DFT results

Q: What does DFT-r2SCAN give for YCoNi3Sn6 (Cm)?
A: The average distance from Co to its 8 nearest neighbors is 2.624 Å and the average distance from Ni to its 8 nearest neighbors is 2.639 Å.

Task: estimate the DFT-PBEsol result for Fe4Co5Al3 (Imm2).
Answer: average distance from Co to its 8 nearest neighbors 2.434 Å

Q: What does DFT-r2SCAN give for Ti6Mo2AlCo3 (Cmmm)?
A: The average distance from Co to its 8 nearest neighbors is 2.669 Å.